formula; symmetry; case; functional; calculated Eg [eV]
BaAg2S2; #164; (11-20) surface, 4.3 Å film; PBE; 1.36